crystal  space group  experiment  theory  average static dielectric constant  average polar optical phonon energy ħω_po [meV]  mean energy of the phonon modes ⟨E_ph⟩ [meV]
Mg3MoO6  R3, #146  -  DFT (r2SCAN)  17.0  82  49
CdCu2GeS3Te  Cm, #8  -  DFT (r2SCAN)  12.5  28  22
NaCl-type BaO  -  static permittivity 34 (298 K)  DFT (r2SCAN)  52.1  50  20
Ag2ZnSnS4  I-4  -  DFT (r2SCAN)  9.7  33  22
GaAl4P5  Imm2  -  DFT (r2SCAN)  9.9  58  37
chalcopyrite AsGa2P  I-42d, #122  -  DFT (r2SCAN)  12.3  43  27
As2CaMg2  P-3m1, #164  -  DFT (r2SCAN)  13.9  33  23
Hf3O8Sr2  C2/m, #12  -  DFT (r2SCAN)  13.5  68  41
rock-salt CaS  Fm-3m, #225  static permittivity 9.3  DFT (r2SCAN)  11.0  43  25
GaAl2As3  Cc  -  DFT (r2SCAN)  11.2  43  27
In4As3P  P-43m  -  DFT (r2SCAN)  15.0  32  20
BaCu2Se2  Pnma, #62  -  DFT (r2SCAN)  16.5  19  14
ferroelectric orthorhombic HfO2  -  HfO2 (orthorhombic ferroelectric, Pca21): static permittivity 30 (approximate value, polycrystalline film)  DFT (r2SCAN)  21.1  76  46
SrTaSbO6  P-31c  -  DFT (r2SCAN)  12.1  62  45
N2SZr2  P63/mmc, #194  -  DFT (r2SCAN)  21.5  69  44
P2S6Zr  P42/m, #84  -  DFT (r2SCAN)  8.8  37  34
CuBSeS  Cc  -  DFT (r2SCAN)  9.6  56  37